DFT results

1. ordered InP0.8Sb0.2 (#82), neutral indium vacancy (VIn) (next to 4 P), periodic cell with 30 atoms: PBE+D3(BJ) (remark: doubtful) net spin moment of the cell 0.002 μB, largest spin moment on one atom 0.000 μB